Simulation summary

Compound; Space group; Method; Result; observed
Cu₂Ca₃O₅; #71; rev-vdW-DF2; "crystallographic density D_x 4.47 g/cm3; signed distance to the hull of all other phases (positive above) 16 meV/atom"; -
Al₂Au₂Th; #139; r²SCAN; "crystallographic density D_x 11.08 g/cm3; signed distance to the hull of all other phases (positive above) 26 meV/atom; E_coh per atom 4.74 eV per atom; DOS(E_F) 0.39 per eV per atom"; -
CaB₂O₄; #82; r²SCAN; "crystallographic density D_x 3.16 g/cm3; signed distance to the hull of all other phases (positive above) 93 meV/atom; E_coh per atom 6.53 eV per atom"; CaB2O4 (calciborite, Pccn): density 2.885 g/cm³ (X-ray density)
CaK₆TeSe₃; #186; r2SCAN+rVV10; "crystallographic density D_x 2.67 g/cm3; signed distance to the hull of all other phases (positive above) 22 meV/atom; E_coh per atom 3.11 eV per atom"; -
TiPrN₂; #59; r²SCAN; "crystallographic density D_x 6.58 g/cm3; signed distance to the hull of all other phases (positive above) 43 meV/atom; DOS(E_F) 0.37 per eV per atom"; -
SnBaLi₂S₄; #121; r²SCAN; "crystallographic density D_x 3.45 g/cm3; signed distance to the hull of all other phases (positive above) -38 meV/atom; E_coh per atom 3.99 eV per atom"; density 3.52 g/cm³ (tetragonal, calculated from X-ray cell)
CaTl3; Pm-3m; r2SCAN+rVV10; "crystallographic density D_x 9.93 g/cm3; signed distance to the hull of all other phases (positive above) -15 meV/atom; E_coh per atom 2.62 eV per atom; DOS(E_F) 0.47 per eV per atom"; -
PbK₂O₃; #36; r2SCAN+rVV10; "crystallographic density D_x 5.09 g/cm3; signed distance to the hull of all other phases (positive above) 46 meV/atom; E_coh per atom 3.67 eV per atom"; -
OsTi₃Na₄O₁₂; #14; r²SCAN; "crystallographic density D_x 4.71 g/cm3; signed distance to the hull of all other phases (positive above) 38 meV/atom; E_coh per atom 5.37 eV per atom"; -
low carnegieite (AlNaSiO₄); -; r2SCAN+rVV10; "crystallographic density D_x 2.61 g/cm3; signed distance to the hull of all other phases (positive above) 19 meV/atom; E_coh per atom 5.99 eV per atom"; AlNaSiO4 (nepheline, P63): density 2.63 g/cm³
Ni₂Dy₂As; #194; r²SCAN; "crystallographic density D_x 8.67 g/cm3; signed distance to the hull of all other phases (positive above) 100 meV/atom; DOS(E_F) 0.39 per eV per atom"; -
monoclinic WO₂; -; rev-vdW-DF2; "crystallographic density D_x 10.66 g/cm3; signed distance to the hull of all other phases (positive above) -9 meV/atom; DOS(E_F) 0.15 per eV per atom"; density 11.05 g/cm³
Zn₄SbBr₅; #25; r2SCAN+rVV10; "crystallographic density D_x 4.51 g/cm3; signed distance to the hull of all other phases (positive above) 42 meV/atom; E_coh per atom 2.42 eV per atom"; -
ZnYPO; #166; r²SCAN; "crystallographic density D_x 5.09 g/cm3; signed distance to the hull of all other phases (positive above) -39 meV/atom; E_coh per atom 5.04 eV per atom"; -
monoclinic AgO; -; r²SCAN; "crystallographic density D_x 7.60 g/cm3; signed distance to the hull of all other phases (positive above) -36 meV/atom; E_coh per atom 3.01 eV per atom"; density 7.483 g/cm³ (298 K)
LuYAu2; Fm-3m; r²SCAN; "crystallographic density D_x 12.26 g/cm3; signed distance to the hull of all other phases (positive above) 33 meV/atom; E_coh per atom 4.74 eV per atom; DOS(E_F) 0.52 per eV per atom"; -